Simulation summary

A loss peak (mostly the O-H stretch of weakly hydrogen-bonded OH bonded to Si; the higher in wavenumber of 2 such) in the infrared difference spectrum (after less before, reacting groups only, field normal to the surface, 20 cm-1 line width) of the step Ru(chd)(CO)3 → Ru(chd)(CO)2* + CO (chd = 1,3-cyclohexadiene) on α-cristobalite SiO2(101) slab bearing 4.9 single silanols (≡Si-OH) per square nanometer of surface (1.6 nm² cell) was studied in r²SCAN+rVV10 (remark: such values missed their lab check in r2SCAN+rVV10; the product may have lower forms), where its harmonic wavenumber equals 3780 cm-1.